Calculated properties

Calculations on CmSiBO5 (P31) with DFT (r2SCAN) yield a total magnetic moment of 2.33 μB per formula unit and a volume magnetization μ_0M of 0.31 T. With DFT (r2SCAN), we obtain for Pd₃Au₃Zn₂ (No. 189) a resistivity–mean free path product along the worst axis of 12.7 ×10⁻¹⁶ Ω m². Calculations on C16H14CuO6 (P21/c) with r2SCAN+rVV10 shifted to the HSE06 gap yield a refractive index for 589 nm light polarised parallel to the b-axis of 1.67, a refractive index at 589 nm at 26° to the c axis of 1.69 and a 589 nm refractive index along an indicatrix axis inclined at 37° to a of 1.84. Calculations on V₃GeC (No. 63) with DFT (r2SCAN) yield a L* (CIELAB colour) of 77, a redness (a*) of 1, a colour coordinate b* of 5 and a C* value in CIELAB color space of 5. With DFT (r2SCAN), we obtain for KHS₃ (No. 4) a volume of 23.1 Å^3/atom. With DFT (r2SCAN), we obtain for CaFeTi₂N₄ (No. 63) a largest sphere-integrated spin magnetic moment of 2.66 μ_B. Calculations on Li₃Sc₂NpS₆ (No. 12) with r2SCAN shifted to the HSE06 gap yield a calculated E_onset − E_g of 0.15 eV, an absorption threshold for vertical transitions at α = 10 μm⁻¹ of 2.03 eV, an absorption coefficient at 589 nm from direct transitions of 12 per μm and a limiting efficiency of a 0.5-micrometre-thick solar cell based on the direct absorption spectrum of 26.0 %. Calculations on Li₆MnFe₃(PO₄)₆ (No. 1) with r2SCAN+U yield an average Li Bader charge of 0.92 e, an average Mn Bader charge of 1.96 e, an average Fe Bader charge of 2.06 e, an average P Bader charge of 3.88 e and an average O Bader charge of -1.54 e. Calculations on CsTlCuCl4 (P21/m) with r2SCAN+U+rVV10 yield an electric field gradient V_zz at Cs of -0.46 ×10²¹ V/m², a η of the EFG at Cs of 0.10, a Cs NQCC (absolute value) of 0.038 MHz, a highest-frequency Cs NQR line of 0.008 MHz, an electric field gradient V_zz at Tl of 8.10 ×10²¹ V/m² and a η of the EFG at Tl of 0.33. With r2SCAN+rVV10 shifted to the HSE06 gap, we obtain for HoBr₂Cl (No. 12) a long-wavelength index of refraction of 1.82, an electronic contribution to the dielectric constant of 3.31, an index of refraction n for 589 nm light of 1.86, an optical anisotropy Δn in the long-wavelength limit of 0.050, a double refraction for 589 nm light of 0.056 and a ν_d of 31. Calculations on Sr₅Zn₆ (No. 65) with DFT (r2SCAN) yield an imaginary part of the interband dielectric function at 0.5 eV of 70, an imaginary part of the interband dielectric function at 0.75 eV of 42, an imaginary part of the interband dielectric function at 1 eV of 29, an imaginary part of the interband dielectric function at 1.25 eV of 19, an imaginary part of the interband dielectric function at 1.5 eV of 13 and an imaginary part of the interband dielectric function at 2 eV of 8.0. Calculations on RbZnIF₂ (No. 63) with hybrid DFT (HSE06) yield a calculated E_g (direct) of 4.36 eV, a calculated band gap with SOC of 4.08 eV and a calculated smallest same-k valence-to-conduction gap with SOC of 4.08 eV.